First-principles data

Calculations on the reaction Hf-O + NH3 → Hf-NH2 + H-O of one molecule with one Hf-O bond in amorphous Hf2Si2O5N2 (at one 2.24 Å bond picked for a low transition state, with the attacked Hf bonded to 6 O, and the leaving O to 1 Si and 2 Hf at angles of 98° and 142° to the bond, at the transition state) with r²SCAN+rVV10 (remark: a learned potential made the glass; other bonds change too) yield a Bader charge on the attacked Hf atom of 2.60 e, a Bader charge q(O) of the leaving atom of -1.49 e, a Bader charge of the nitrogen from the molecule of -1.51 e and a Bader charge on the transferred H atom of 0.60 e.

Calculations on the reaction Hf-O + HCl → Hf-Cl + H-O of one molecule with one Hf-O bond in amorphous HfAl2O5 network (at one 3.89 Å bond picked for a low transition state and for a low product, with the attacked Hf bonded to 6 O, and the leaving O to 1 Al and 2 Hf at angles of 64°, 67° and 134° to the bond, in the product) with r²SCAN+rVV10 (remark: a learned potential made the glass; other bonds change too; the molecule falls apart with no barrier; the attacked bond doesn't fully break) yield a Bader charge on the attacked Hf atom of 2.60 e, a Bader charge q(O) of the leaving atom of -1.44 e, a Bader charge of the chlorine from the molecule of -0.71 e and a Bader charge on the transferred H atom of 0.62 e.